Computed values

Calculations on Ti2MoWAg6Al6 [Fmmm] with r²SCAN (remark: doubtful: it includes the strain energy of another functional's geometry) yield an energy of mixing from TiMoAg3Al3 and TiWAg3Al3 in the Pmmm structure of -0.304 meV/atom.